DFT results

Q: What does G0W0@r²SCAN give for OsGe$_{2}$ (C2/m, #12) (start: r²SCAN)?
A: The lifetime of electrons at 2 eV by G0W0 is 16.3 fs, the inelastic mean free path of electrons at 2 eV by G0W0 is 8.0 nm, the lifetime of holes at 2 eV by G0W0 is 19.6 fs, the inelastic mean free path of holes at 2 eV by G0W0 is 6.4 nm and the inelastic mean free path of electrons at 5 eV by G0W0 is 2.5 nm.